{"formula": "N on O's site in amorphous InGaZnO4 of low density (5.24 g/cm³)", "case": "at an O site originally bonded to Ga at 1.84 Å, Ga at 1.84 Å, Zn at 2.04 Å", "xc": "HSE06", "remark": "a learned potential made the glass; not checked against measurements, and a related check on crystals missed; a single hole may be bound too weakly; one site in one model", "transition level ε(0/+) measured down from the CBM [eV]": 1.06, "transition level ε(-/0) measured down from the CBM [eV]": 0.49, "transition level ε(0/+) measured from the VBM [eV]": 1.43, "transition level ε(-/0) measured from the VBM [eV]": 2.00}